Simulation summary

Q: What does r2SCAN+rVV10 give for initially bare Au(100), after adsorbing 17.8 S per nm² (1.34 nm² cell) (remark: a rebuilt layer, which a real surface needn't reach; from a provisional projection)?
A: The mean ICOHP per S-Au bond, added S with 3 Au neighbors is -2.98 eV and the mean S-Au bond order (ICOBI) for added S bonded to 3 Au is 0.47.